Simulation summary

the O interstitial at the 61.9° Σ17 (1 -5 5)/(-7 -1 1) asymmetric GB of CaF2-type CoSi2 (site 26 of 77, sorted from most to least stable with an ML potential, 0.99 solute atoms nm⁻²) was studied in r2SCAN meta-GGA (remark: not checked against measurements; may depend on the cell's size), where its energy change on segregation from the most stable site in bulk CoSi2 (negative for binding) equals -0.06 eV.